Simulation summary

- tetragonal Cu3Pt2 in P42/m, #84: r2SCAN+SOC density of states within about 0.4 eV of the Fermi level 0.581 states/eV per atom
- monoclinic GeSiCSn in Cm, #8, aluminum incorporated on the germanium sublattice (Al_Ge) (site 1 of 3), substituted fraction x = 1/6: DFT-r2SCAN density of states within about 0.4 eV of the Fermi level 0.125 states/eV per atom
- triclinic AlGa7N5As3 in P1, #1: DFT (LDA) density of states within about 0.4 eV of the Fermi level 0.098 states/eV per atom
- cubic Pb6YSr in Fm-3m, #225: optB88-vdW density of states within about 0.4 eV of the Fermi level 0.516 states/eV per atom, shear modulus (Hill average) 13.49 GPa, Young's modulus (Hill average) 36.55 GPa, highest zone-centre vibration of the computed cell 130.1 cm⁻¹, Poisson's ratio (Hill average) 0.355, longitudinal speed of sound in a polycrystal 2.502 km/s
- PdPtSe4 in P21/c: rMS-RPBEl density of states within about 0.4 eV of the Fermi level 0.579 states/eV per atom
- orthorhombic NiTi3 in Imm2, #44: r2SCAN+SOC density of states within about 0.4 eV of the Fermi level 1.091 states/eV per atom
- Ba2ScP2 in C2/c, neutral P vacancy, 30-atom cell: DFT-HSE06 density of states within about 0.4 eV of the Fermi level 0.596 states/eV per atom
- trigonal Ag7AuCu in P312, #149: r2SCAN+D4 density of states within about 0.4 eV of the Fermi level 0.242 states/eV per atom
- monoclinic AlW5Ta6 in C2/m, #12, rhenium incorporated on the tungsten sublattice (Re_W) (site 3 of 3), substituted fraction x = 1/10: DFT-r2SCAN density of states within about 0.4 eV of the Fermi level 0.596 states/eV per atom
- B20 AlPd, tin incorporated on the palladium sublattice (Sn_Pd), substituted fraction x = 1/32: rev-vdW-DF2 density of states within about 0.4 eV of the Fermi level 0.171 states/eV per atom
- orthorhombic Ni4PdLa in Cmmm, #65, neutral nickel monovacancy (V_Ni) (11-fold site), 36-atom supercell: r2SCAN+rVV10 density of states within about 0.4 eV of the Fermi level 0.884 states/eV per atom, spin polarisation near the Fermi level -55.84 %, net spin moment of the cell 9.673 μB, largest spin moment on one atom 0.559 μB
- Ag3Al5 in P3m1, Zn substituting for Ag (site 2 of 6), 16.7% Zn: HISS density of states within about 0.4 eV of the Fermi level 0.272 states/eV per atom
- trigonal Fe8RuMo3 in P3m1, #156: mBEEF (remark: doubtful) density of states within about 0.4 eV of the Fermi level 1.054 states/eV per atom, spin polarisation near the Fermi level -22.97 %, largest spin moment on one atom 2.667 μB
- tetragonal Pd2La2Mg in P4/mbm, #127, neutral magnesium monovacancy (V_Mg), 30-atom supercell: DFT-r2SCAN density of states within about 0.4 eV of the Fermi level 0.684 states/eV per atom
- orthorhombic AlPd5Sc2 in Pbam, #55, neutral palladium monovacancy (V_Pd) (next to 2 Al, 6 Pd and 4 Sc), 32-atom supercell: DFT-r2SCAN density of states within about 0.4 eV of the Fermi level 0.461 states/eV per atom
- tetragonal CuPdSrGe2 in I-4m2, #119: DFT-HSE06 density of states within about 0.4 eV of the Fermi level 0.365 states/eV per atom